Computed values

compound & case & theory & remark & result \\
\hline
Si(111):H, one H on each top Si atom, after substituting Cl for 5.2 H per nm² & reaction H(surface) + 1/2 Cl2(g) → Cl(surface) + 1/2 H2(g), 1.15 nm² cell & rev-vdW-DF2//r2SCAN+rVV10 & r2SCAN+rVV10 missed its lab check on metals & avg. reaction energy, zero to current coverage -1.70 eV \\
Cl adsorbed on clean Ni(111), coverage 19.2 nm⁻² & reaction 1/2 Cl2(g) → Cl(surface), 0.62 nm² cell & rev-vdW-DF2//r2SCAN+rVV10 & r2SCAN+rVV10 missed its lab check; a lower structure may exist; a rebuilt layer, which a real surface needn't reach; its electronic state is in doubt & avg. reaction energy, zero to current coverage -1.14 eV; interval-averaged reaction energy (coverage from 14.4/nm² to the current coverage) -0.55 eV \\
hydroxylated bixbyite In₂O₃(111) (3.4 bridging OH/nm²) after adsorption of 3.4 HCl/nm² & reaction HCl(g) → HCl(surface, split or whole), 1.78 nm² cell & HSE06//r2SCAN+rVV10 & not checked against measurements; a rebuilt layer, which a real surface needn't reach & avg. reaction energy, zero to current coverage -1.48 eV; interval-averaged reaction energy (coverage from 2.3/nm² to the current coverage) -1.14 eV \\
4H-SiC(0001), with one H on each top Si atom, after adsorbing 8.1 H per nm² & reaction H(g) → H(surface), 0.98 nm² cell & rev-vdW-DF2//r2SCAN+rVV10 & r2SCAN+rVV10 missed its lab check on metals; a rebuilt layer, which a real surface needn't reach; on the hexagonally stacked one of this polytype's two terraces & avg. reaction energy, zero to current coverage -2.27 eV \\
initially clean NiSi(010) (Pnma setting, b the shortest axis) after adsorption of 10.6 I/nm² & reaction 1/2 I2(g) → I(surface), 1.13 nm² cell & RPBE//r2SCAN+rVV10 & not checked against measurements; a rebuilt layer, which a real surface needn't reach; the starting surface has a lower form & avg. reaction energy, zero to current coverage -0.49 eV; interval-averaged reaction energy (coverage from 7.1/nm² to the current coverage) 0.29 eV \\
OH-covered am-InGaZnO₄ in a rearranged geometry, with 5.2 × 10¹⁴ OH/cm² replaced by Cl & reaction OH(surface) + 1/2 Cl2(g) → Cl(surface) + 1/2 O2(g) + 1/2 H2(g), 1.16 nm² cell & RPBE//r2SCAN+rVV10 & not checked against measurements; a rebuilt layer, which a real surface needn't reach; one patch of a glass that a learned potential made & avg. reaction energy, zero to current coverage 1.00 eV \\
rearranged form of bare β-Si3N4(0001), after replacing 0.7 N per nm² by 3 Cl each & reaction N(surface) + 3 HCl(g) → 3 Cl(surface) + NH3(g), 1.50 nm² cell & RPBE//r2SCAN+rVV10 & not checked against measurements; a rebuilt layer, which a real surface needn't reach; its edge-sharing tetrahedra may be unusually reactive & avg. reaction energy, zero to current coverage -5.28 eV \\
S adsorbed on clean Ru(0001), coverage 15.9 nm⁻² & reaction 1/2 S2(g) → S(surface), 0.76 nm² cell & RPBE//r2SCAN+rVV10 & r2SCAN+rVV10 missed its lab check; a rebuilt layer, which a real surface needn't reach & avg. reaction energy, zero to current coverage -1.40 eV; interval-averaged reaction energy (coverage from 11.9/nm² to the current coverage) -0.35 eV \\